LiYAgP₂ in Pmmm, No. 47 by optB88-vdW → theoretical band gap 0.00 eV
CoPb₃S₄ in Cmmm, No. 65, in the unit cell of SnPb₃S₄ by DFT-PBEsol → electronic density of states near the Fermi level (within about 0.2 eV) 0.547 states/eV per atom, spin polarisation of the electronic states near the Fermi level -91.31 %, largest single-site spin moment (m_max) 2.258 μ_B
Ge₃Si in P4̄m2, No. 115 by GFN1-xTB (tight binding) (remark: without LO-TO splitting) → ω_max(Γ) 319 cm^-1
PbPd₂O₃ in Cmmm, No. 65, under an applied pressure of 4 GPa by DFT-PBEsol → theoretical band gap 0.00 eV
In₄SbAs₃ in P4̄3m, No. 215 by GFN1-xTB (tight binding) → mean atomic volume 29.7 Å3/atom
C in Fd-3m by PBE0@PBE → theoretical band gap 5.93 eV [expt.: band gap = 5.4 eV (diamond, 298 K)]
Mn2ZnS3 in C2/m, C2/m order by optB88-vdW (remark: not the ground state; doubtful: it includes the strain energy of another functional's geometry) → ΔE relative to the Immm configuration -2.073 meV/atom
AgAuCuSn in P3m1, No. 156, biaxial ε∥ = -1%, (0001) plane by DFT-r2SCAN → electronic density of states near the Fermi level (within about 0.2 eV) 0.378 states/eV per atom, Fermi velocity averaged over the Fermi surface 9.390 10⁵ m/s, average in-plane stress (σxx + σyy)/2 (tensile > 0) -1.365 GPa
Ir₂Pd₂GeSi in P3m1, No. 156, biaxial ε∥ = +0.5%, (101̄0) plane by DFT-PBE → mean atomic volume 15.3 Å3/atom
YInGaSb3 in C2/m by DFT-PBE → electronic density of states near the Fermi level (within about 0.4 eV) 0.540 states/eV per atom
GeSi₇C₈ in R3m, No. 160, [0001] axis strained uniaxially by -3% by GFN1-xTB (tight binding) → effective mass of electrons 0.60 m_0
W₄CoNi in R3̄m, No. 166, under an applied pressure of 9 GPa by DFT-r2SCAN → electronic density of states near the Fermi level (within about 0.2 eV) 0.799 states/eV per atom, spin polarisation of the electronic states near the Fermi level 2.94 %, largest single-site spin moment (m_max) 1.175 μ_B
Cu₂InAlO₄ in P3̄1m, No. 162 by revPBE+D3 (remark: doubtful: it includes the strain energy of another functional's geometry) → ΔE relative to the P3̄m1 configuration -61.50 meV/atom
BaSr₂Sn₃O₉ in P4/mmm, No. 123 by HSE06@PBE → theoretical band gap 2.88 eV
Hf₂ZrC₃ in P2/m, No. 10 by DFT-PBE → mean atomic volume 12.8 Å3/atom
rhombohedral BiAlO₃ in R3c, No. 161 by HSE06@PBE → theoretical band gap 4.21 eV